DFT results

1. the product complex of the gas-phase ligand exchange W((CH3)3CN)2(N(CH3)2)2 + Si2H6 → WH((CH3)3CN)2(N(CH3)2) + CH3N(CH3)SiH2SiH3, singlet: ωB97X-D3(BJ) ΔS(298 K, 1 bar) relative to separated reactants -208.6 J/(mol K), sum of Hirshfeld atomic charges Σq over the fragment from reactant 1 0.02 e